crystal  symmetry  system  theory  remark  result
V3AsO(110)  Cmcm  -  r2SCAN meta-GGA  -  E_vac − EF 3.64 eV
Heusler Ni2ZrGa(311)  -  ISPIN = 1  DFT (PBEsol)  -  surface energy 2.08 J m-2
CdSnSbP  Cc  -  HSE06 hybrid DFT  -  theoretical minimum direct band gap 0.54 eV; theoretical band-gap energy (incl. SOC) 0.46 eV; mass density 5.35 g cm⁻³; ΔE vs. competing phases 23 meV/atom
yttrium zirconium nitride (YZr5N4)  C2/m  C_i defect  r2SCAN meta-GGA  -  interstitial carbon binding energy 2.64 eV; relaxation volume of one C interstitial 1.1 Å^3; net spin moment change of the simulation cell after inserting one carbon atom 0.00 μB
copper mercury indium sulfide (CuHg2InS4)  I-4  (101) slab  r2SCAN+rVV10  -  surface energy 0.57 J m-2
intermetallic Li2NiIn8  P4/mmm  -  r2SCAN meta-GGA  -  mean atomic volume 21.8 Å^3/atom
yttrium silver indium selenide (Y15Ag16InSe32)  P1  (010) slab  r2SCAN meta-GGA  -  surface energy 0.50 J m-2
praseodymium hafnium nitride (PrHf4N6)  Cmcm  V_N (q = 0) defect, N-rich chemical potentials  r2SCAN meta-GGA  -  defect formation energy 4.17 eV
rubidium bismuth oxide (RbBiO2)  C2/c  -  r2SCAN meta-GGA  -  mean atomic volume 21.4 Å^3/atom
lanthanum cobalt silicide (LaCo8Si5)  I4/mcm  -  r2SCAN meta-GGA  -  heat of formation -0.41 eV/atom
barium strontium zirconium oxide (BaSrZr2O6)  Cmmm  -  r2SCAN meta-GGA  -  heat of formation -3.57 eV/atom
hafnium tantalum nitride (HfTaN3)  Pnma  -  HSE06 hybrid DFT  -  heat of formation -1.35 eV/atom
hexagonal SmPO4(10-10)  -  -  r2SCAN+rVV10  4f levels left out  semilocal electron affinity χ = E_vac − EC 1.95 eV; ionisation potential from a semi-local functional 7.88 eV
intermetallic CaNi2Al5  Immm  -  r2SCAN meta-GGA  -  heat of formation -0.51 eV/atom
double perovskite Sr2GdRuO6(001)  -  -  r2SCAN meta-GGA  -  surface energy 1.15 J m-2
zirconium indium nitride (Zr3In2N)  P4_132  -  r2SCAN meta-GGA  -  mean atomic volume 18.3 Å^3/atom